First-principles data

Pt₂Pd₃ in I4/mmm
functional: r2SCAN+SOC
DOS within ~0.4 eV of EF: 1.497 states/eV per atom